First-principles data

compound; case; functional; remark; result
an Al vacancy near the interface of SiO2 on the polar faces of Al0.25Ga0.75N; 3.1 Å into the Al0.25Ga0.75N from interface 1, the metal face, (0001), of Al0.25Ga0.75N against SiO2, at a site bonded to 4 N; HISS; "one site in one model; not converged with the cell's size; the same calculation in HSE06 missed its lab check"; (-1/-2) charge transition level above the VBM of Al0.25Ga0.75N 2.40 eV
an N dangling bond (backed by two Si) with added F near the interface of Si3N4 on the polar faces of Al0.25Ga0.75N; 4.6 Å into the amorphous Si3N4 from interface 2, the N face, (000-1), of Al0.25Ga0.75N against Si3N4; r2SCAN; "one site in one model; a lower structure may be missing; the passivant doesn't stay bonded at the defect; the defect moves or rebonds away from this site; the same calculation in HSE06 missed its lab check"; (-1/-2) charge transition level above the VBM of Al0.25Ga0.75N 2.40 eV
O on N's site with added H near the interface of Al2O3 on Al0.25Ga0.75N(0001); 3.6 Å into the Al0.25Ga0.75N from interface 1, the Ga face, (0001), of Al0.25Ga0.75N against Al2O3; HSE06; "one site in one model; this method missed its lab check"; (+2/0) charge transition level above the VBM of Al0.25Ga0.75N 2.27 eV